{"formula": "wet-etch step in which H3PO4 in water breaks the Ga-As bond of the GaAs cluster model Ga(OH)2(H2O)-AsH2", "case": "2 additional explicit water molecules, 1 M etchant, pathway in which the metal first binds the incoming group", "xc": "PBE0-D3(BJ)/SMD//B3LYP-D4", "remark": "this method missed its lab check; includes the metal's uptake of water; the metal may hold too few waters", "complexation free energy at 25 °C (reactant complex minus separated reactants) [kJ mol⁻¹]": -32.8, "ΔG‡(TS1) vs. separated reactants (Ga–O formation, 25 °C) [kJ mol⁻¹]": 8.0, "free energy of intermediate 1 (bond not yet cleaved, new ligand other than water bound to the metal) at 25 °C with respect to the separated reactants [kJ mol⁻¹]": -41.7, "Gibbs energy ΔG at 25 °C of transition state 2 (2 hydrogen transfers) referenced to infinitely separated reactants [kJ mol⁻¹]": 16.0, "relative Gibbs energy ΔG of INT2 (bond uncleaved, incoming non-water group bound to the metal, 25 °C, separated reactants as zero) [kJ mol⁻¹]": -17.8, "relative free energy of the product complex (PC) at 25 °C, with the sum of the isolated reactants set to zero [kJ mol⁻¹]": -13.4}
{"formula": "a-SiO2 slab with 4.1 surface OH per nm²", "case": "HfCl4 adsorbed on a full inhibitor layer of butanoic acid (bound by nPrCOOH + OH* → C4H7O2* + H2O; 3.4 per nm²), less one molecule per cell,, A = 1.45 nm² per cell", "xc": "transition-state theory on HSE06-D3(BJ)//r2SCAN+rVV10", "remark": "not checked against measurements; one patch of a glass that a learned potential made; the slab has a lower form; with estimated vibrations", "Arrhenius activation energy for molecular desorption (250 °C) [eV]": 1.80, "log10(k_des/s⁻¹) for molecular desorption at 150 °C": -3.4, "log10(k_des/s⁻¹) for molecular desorption at 250 °C": 0.7, "log10(k_des/s⁻¹) for molecular desorption at 350 °C": 3.5}
{"formula": "indium arsenide InAs", "sg": "F-43m, cubic", "case": "In-site Sn at the (111) ISF, q = +1, with respect to the same defect in the bulk on the polar fault's low-energy side", "xc": "PBEsol on rescaled r2SCAN geometries (VASP)", "remark": "not checked against measurements; uncertain by about 0.005 eV from the potential step across the fault", "E_seg (hexagonal stacking, 0.4 Å from the fault midplane toward the cation face) [eV]": 0.015, "relative energy of the site in a hexagonally stacked layer 3.1 Å from the fault centre towards the anion-terminated face [eV]": 0.030, "segregation energy in a cubic-stacked layer 4.0 Å from the fault centre towards the cation face [eV]": 0.002}
{"formula": "amorphous In-Ga-Zn oxide (In:Ga:Zn = 5:1:6)", "case": "In atom (neighbours O at 2.05, 2.08 and 2.10 Å; H at 2.24 Å; nearest metal In at 2.97 Å; 2.11 Å from the defect) at an O vacancy holding one H (charge 0; as H on metal; the missing O was bonded to 2 In and 2 Zn; nearest metals Zn at 1.9 Å, Zn at 2.1 Å, In at 2.1 Å, In at 2.3 Å and In at 3.7 Å)", "xc": "HSE06 on r2SCAN geometries", "remark": "a learned potential made the glass; this form is never the stable one in HSE06", "N_s↑ − N_s↓ in the atom's PAW sphere [electrons]": 0.046, "spin-up minus spin-down p occupancy of the atom's PAW sphere [electrons]": 0.055, "atomic d spin population ρ_d within the PAW radius [electrons]": 0.008}
{"formula": "β-Si3N4", "case": "Hf_Si, charge 0, atom: N with 2 Si at 1.71 Å and 1 Hf at 2.00 Å, 2.0 Å from the defect", "xc": "PBEsol ΔSCF on r2SCAN geometries", "remark": "such values missed their lab check", "ΔE_B(N 1s) relative to the same site in the perfect lattice [eV]": -0.53, "ΔE_B(N 1s) relative to the perfect-crystal N site average [eV]": -0.43}
{"formula": "hydroxylated m-ZrO2(-111) with 4.5 × 10¹⁴ bridging OH/cm²", "case": "tricarbonyl(trimethylenemethane)ruthenium adsorbed on a full inhibitor layer of aniline (bound by aniline + OH* → C6H6N* + H2O; 2.3 per nm²), less one molecule per cell,, A = 1.33 nm² per cell", "xc": "HSE06-D3(BJ)//r2SCAN+rVV10", "remark": "not checked against measurements", "adsorption energy for molecular (undissociated) adsorption, negative if favourable [eV]": -1.10}
{"formula": "NO-covered N/Ti-terminated TiN(100)", "case": "in-plane cell area 1.07 nm²", "xc": "r2SCAN+rVV10//rev-vdW-DF2", "remark": "not checked against measurements", "mean energy of adsorption per adsorbed species at 16.8 nm⁻² (more negative = stronger binding, zero = unbound) [eV]": -1.27}
{"formula": "amorphous In-Ga-Zn-O (In:Ga:Zn = 1:1:2)", "case": "In atom (neighbours O at 2.07, 2.08, 2.25 and 2.26 Å; H at 1.71 Å; nearest metal Zn at 2.96 Å; 1.71 Å from the defect) at an O vacancy holding two H (charge 0; as two H on metals; the missing O was bonded to 2 In and 2 Zn; nearest metals Zn at 2.1 Å, Zn at 2.2 Å, In at 2.2 Å, In at 2.5 Å and Zn at 3.5 Å)", "xc": "r2SCAN ΔSCF", "remark": "not checked against measurements; a learned potential made the glass", "In 3d XPS binding energy shift vs. the mean over In atoms in the defect-free film [eV]": 0.19}
{"formula": "zinc blende Si0.5Ge0.5", "case": "Nb_Si, atomically ordered alloy, net magnetization 1 μB/cell (q = 0), 2 μB/cell (q = -1)", "xc": "HISS", "remark": "from an extrapolated curve; such barriers missed their lab check, and real ones can be far lower", "classical barrier to hole trapping by the defect in charge state -1, from configuration-coordinate curves [eV]": 2.46}
{"formula": "a-Al2O3 slab with 7.2 surface OH per nm²", "case": "reaction Mo(CO)6 → Mo(CO)5* + CO at a full inhibitor layer of benzenethiol (bound by PhSH + OH* → C6H5S* + H2O; 2.7 per nm²), A = 1.11 nm² per cell", "xc": "r2SCAN+rVV10", "remark": "not checked against measurements; one patch of a glass that a learned potential made; the slab has a lower form", "ΔE, separated reactants → adsorbed products [eV]": 1.41, "ΔE_rxn (separated reactants → separated products) [eV]": 1.18}
{"formula": "Al atom dissolved interstitially in amorphous Al3O3N", "case": "total charge +1, sample mean over the set of cells", "xc": "PBEsol on r2SCAN geometries", "remark": "not checked against measurements; a learned potential made the glass; charge or spin leaves the guest in some cells; a lower path may be missing", "activation barrier for moving 10 Å from the ground-state site [eV]": 2.89}
{"formula": "amorphous InGaZnO4 (cooled at 3 K/ps)", "case": "O atom (neighbours Ga at 1.77 Å (which has 4 O), Zn at 1.94 Å (4 O), In at 2.15 Å (5 O); 1.8 Å from the defect) at an O vacancy (charge +2; the missing O was bonded to 1 In, 1 Ga and 1 Zn; nearest metals Ga at 2.2 Å, In at 2.3 Å, Zn at 2.3 Å, Zn at 2.7 Å and Zn at 3.2 Å)", "xc": "LAK ΔSCF on r2SCAN geometries", "remark": "not checked against measurements; a learned potential made the glass; without the cell's charged background, about 0.2 eV higher per unit of positive charge", "O 1s XPS binding energy shift vs. the mean over O atoms in the defect-free film [eV]": 0.43}
{"formula": "Si-terminated ZrSi2(021) slab with Ru substituted at one Si site 5.3 Å below the surface", "case": "axes c < a < b, Ru relaxes off the site", "xc": "BEEF-vdW on rescaled rev-vdW-DF2 geometries", "remark": "the same calculation in rev-vdW-DF2 missed its lab check on pure metals", "substitution energy E_sub (Ru on the Si site, elemental solid reference states) [eV]": 1.06}
{"formula": "4H-SiC", "sg": "P63mc, hexagonal", "case": "Ag_i, net spin moment: 0 μB for charge +1, 1 μB for charge 0", "xc": "HISS + one-dimensional multiphonon theory with HSE06 coupling", "remark": "one charge is never the lowest (negative U); one vibration describes it poorly; from an extrapolated curve; other routes probably dominate; such values missed their lab check badly, and real capture can be far faster", "electron capture cross-section σ_n at room temperature via direct multiphonon emission, defect charge q = +1 before capture [cm²]": 8.4e-17}
{"formula": "otherwise H-covered Si(001)-2×1", "case": "reaction Si2H5* + H* → SiH2* + SiH4(g) (elimination from an adsorbed fragment; the group's SiH3 leaves with the other site's H) at neighbouring atoms of two dimers in one row (Si-Si2H5 and Si-H), 2.36 nm² cell", "xc": "r2SCAN+rVV10", "ΔZPE‡ [eV]": -0.10, "zero-point energy correction to the reaction energy to the separated products [eV]": -0.04}
{"formula": "SiMe2(NMe2)2 adsorbed on Ru(0001), with a full layer of H in fcc hollows", "case": "non-dissociative adsorption, θ = 0.99 nm⁻²", "xc": "vdW-DF2", "remark": "not checked against measurements; at best metastable, as a reacted form is lower in r2SCAN+rVV10", "adsorption energy E_ads (negative = exothermic) [eV]": -0.55}